DFT results

GaIn2La3 [P-3m1, No. 164], biaxial ε_∥ = -0.8%, (11-20) plane by HISS+SOC → theoretical band gap 0.00 eV
Mo3TiS2Te6 [P3m1, No. 156], at 1.5 GPa by rev-vdW-DF2 → theoretical band gap 0.00 eV